Computed values

## Ni4CoAl5 (P4/mmm, no. 123), keeping the Ni4AgAl5 lattice
LDA (VWN) results
density of states within about 0.2 eV of the Fermi energy: 0.496 states/eV per atom

## Au2SnSb (P4/mmm, no. 123), ε_[110] = +1.6%, uniaxial
DFT-LDA results
density of states within about 0.2 eV of the Fermi energy: 0.455 states/eV per atom
average band velocity magnitude at E_F: 11.12 10⁵ m/s

## ScZr4In (Cmmm, no. 65)
r2SCAN+SOC results
density of states within about 0.2 eV of the Fermi energy: 1.060 states/eV per atom

## NbAu (P4/mmm, no. 123)
GGA-PBEsol results
remark: doubtful: two programs disagree under PBEsol
density of states within about 0.2 eV of the Fermi energy: 0.859 states/eV per atom
average band velocity magnitude at E_F: 5.336 10⁵ m/s

## AgSbTe2 (Amm2)
r2SCAN meta-GGA results
density of states within about 0.2 eV of the Fermi energy: 0.370 states/eV per atom
average band velocity magnitude at E_F: 6.316 10⁵ m/s

## bcc Ag, under 5 GPa pressure
AM05 results
density of states within about 0.2 eV of the Fermi energy: 0.269 states/eV per atom
average band velocity magnitude at E_F: 14.12 10⁵ m/s

## NbIr2Al5 (I4/mmm)
HSE06 hybrid DFT results
density of states within about 0.2 eV of the Fermi energy: 0.058 states/eV per atom
Hill-averaged shear modulus G_H: 112.3 GPa
Young's modulus (Voigt–Reuss–Hill average): 275.9 GPa
C11: 327.7 GPa
C12: 109.5 GPa
C13: 97.82 GPa

## Zr2GeC MAX phase, under biaxial strain of +1.5% in the (0001) plane
WC results
density of states within about 0.2 eV of the Fermi energy: 0.387 states/eV per atom

## Ru2PtNiAl4 (P4mm, no. 99)
GGA-PBEsol results
density of states within about 0.2 eV of the Fermi energy: 0.411 states/eV per atom
Hill-averaged shear modulus G_H: 97.97 GPa
Young's modulus (Voigt–Reuss–Hill average): 252.8 GPa
C11: 291.5 GPa
C12: 163.9 GPa
C13: 137.6 GPa

## Pt4Si5 (I4/mmm, no. 139)
r2SCAN meta-GGA results
density of states within about 0.2 eV of the Fermi energy: 0.478 states/eV per atom

## InBi (P-6m2, no. 187)
TM results
remark: doubtful: it relaxed to a cell whose proportions differ from the given one's by over 8%
density of states within about 0.2 eV of the Fermi energy: 0.534 states/eV per atom
average band velocity magnitude at E_F: 10.96 10⁵ m/s

## Ca8Ir (Fm-3m)
r2SCAN meta-GGA results
remark: doubtful
density of states within about 0.2 eV of the Fermi energy: 0.691 states/eV per atom